formula & system & theory & remark & result \\
\hline
Ti at the coincidence interface of Mo(110) with N-terminated wurtzite AlN(000-1) & most stable site, one solute atom per 0.84 nm², matched at 6:5 surface cells, rotated by 19.5°, AlN strained by 1.4% and -0.6% & r2SCAN & an idealized interface, with no sites tried inside the AlN & shortest Ti-N distance from the solute 2.27 Å; shortest Ti-Al distance from the solute 2.71 Å; shortest Ti-Mo distance from the solute 2.73 Å; Bader charge of the Ti solute 1.28 e; Voronoi volume of the Ti solute 14.8 Å³ \\
Ti at the coincidence interface of Cu(111) with N-terminated WC-type TaN(0001) & most stable site, one solute atom per 0.66 nm², matched at 4:3 surface cells, rotated by 30°, TaN strained by -0.6% and -0.6% & r2SCAN & an idealized interface, with no sites tried inside the TaN; the two sides sheared, so it depends on the coverage & shortest Ti-N distance from the solute 1.93 Å; shortest Ti-Cu distance from the solute 2.54 Å; Bader charge of the Ti solute 1.71 e; Hirshfeld magnetic moment of the Ti solute 0.00 μB; Voronoi volume of the Ti solute 10.8 Å³ \\
Ti at the coincidence interface between Ru(0001) and β-Si$_3$N$_4$(0001) & most stable site, one solute atom per 1.58 nm², matched at 25:3 surface cells, rotated by 30°, Si3N4 strained by 2.6% and 2.6% & r2SCAN & an idealized interface, with no sites tried inside the Si3N4 & shortest Ti-N distance from the solute 2.00 Å; shortest Ti-Ru distance from the solute 2.62 Å; Bader charge of the Ti solute 1.57 e; Voronoi volume of the Ti solute 15.0 Å³ \\
Ti at the Rh/TiN coincidence phase boundary with (111) planes facing each other and N-terminated TiN & most stable site, one solute atom per 1.00 nm², matched at 16:13 surface cells, rotated by 13.9°, TiN strained by -0.4% and -0.4% & r2SCAN & an idealized interface, with no sites tried inside the TiN & shortest Ti-N distance from the solute 2.04 Å; shortest Ti-Rh distance from the solute 2.59 Å; Bader charge of the Ti solute 1.71 e; Voronoi volume of the Ti solute 12.2 Å³ \\